At the RPBE level, Co on Ir's site next to a vacancy of Ir in fcc Ir in Fm-3m (in the lowest form on its migration path) (remark: the same calculation in PBEsol missed its lab check) shows a V_rel of -7.9 Å^3.